Calculated properties

Calculations on outward diffusion of O at the Ru(10-10) surface (the most weakly bound atom of an adsorbed layer of 4.3 O atoms/nm² (3 per cell), with the others left on the surface, from its most stable site up to 2.15 Å deep to that on the surface) with RPBE on rescaled rev-vdW-DF2 geometries (remark: not checked against measurements; the saddle leads to a state with another adatom moved) yield an overall activation energy (no ZPE) of 0.00 eV.

With HSE06 on r2SCAN geometries, we obtain for an In atom (bonded to 5 O at 2.07 to 2.37 Å) in amorphous form of In2O3 (pristine structure from quench run 5) (remark: such values missed their lab check, which had only other elements; a learned potential made the glass) a ¹¹⁵In NQCC (C_Q) of -215 MHz.

Calculations on outdiffusion of nitrogen at the NiAl(100) surface with Al termination (least tightly bound of 3 adsorbed N per cell (4.5 per nm²), returning to its most stable surface site from its most stable site up to 2.15 Å below, with the others kept on the surface) with BEEF-vdW + harmonic transition-state theory on rescaled rev-vdW-DF2 geometries and vibrations (remark: not checked against measurements; almost no barrier, so only a formal rate) yield a log10 k (k in s⁻¹) at 200 °C of 13.0, a log10 k (k in s⁻¹) at 300 °C of 13.0 and a log10 k (k in s⁻¹) at 400 °C of 13.0.

With HSE06 hybrid DFT, we obtain for the Ga(Zr)–F(O) complex in monoclinic ZrO2 in P2_1/c, #14 (charge -1, spin 1/2, on the O site with 3 Zr at a mean 2.09 Å, about C1 symmetry, nucleus: O with 3 Zr at 2.08 to 2.18 Å, 2.48 Å from the atom with the most spin) (remark: this charge is never the stable one) a site-projected net spin of p character (PAW sphere) of 0.013 electrons.